First-principles data

Task: estimate the ωB97X-D3(BJ) result for the gas-phase protolysis Ti(N(CH3)2)4 + (CH3)3CNH2 → Ti((CH3)3CNH)(N(CH3)2)3 + HN(CH3)2.
Answer: r(Ti–N) for the bond formed in the first product 1.91 Å, Mayer bond index for the Ti-N bond formed in the first product 1.03, Hirshfeld charge q(Ti) in the first product 0.50 e, H-N bond length in the second product (bond formed by the reaction) 1.01 Å and Mayer bond order between the newly bonded H and N atoms in the second product 0.98

Task: estimate the ωB97X-D3(BJ) result for the gas-phase conversion of Ti(NH2)3I to Ti(NH2)4 via protonolysis by NH3 with release of HI.
Answer: r(Ti–N) for the bond formed in the first product 1.89 Å, Mayer bond index for the Ti-N bond formed in the first product 1.06, Hirshfeld charge q(Ti) in the first product 0.58 e, H-I bond length in the second product (bond formed by the reaction) 1.61 Å and Mayer bond order between the newly bonded H and I atoms in the second product 0.99

Task: estimate the B3LYP-D4/C-PCM result for the third transition state in the aqueous cleavage of the Ti-N bond of Ti(OH)3-NHTi(OH)3 (a cluster model of the oxidised surface of a nitride of Ti) by oxalic acid (3 further explicit waters, etchant at 1 mol/L, a path on which the metal first binds the new group; at this point: Ti-N breaks).
Answer: d(Ti–N) for the bond to the leaving group 3.069 Å and imag. freq. (abs. value) 38 1/cm